1. ScTaCo2Bi2 (space group Pmn21), (110) surface, 7.7 Å film: SG4 (remark: doubtful: it includes the strain energy of another functional's geometry) surface energy γ 1.9 J m-2
2. ZrTa2WC4 (space group I-4m2), (100) surface, 8.9 Å film: r2SCAN meta-GGA theoretical bandgap 0.0 eV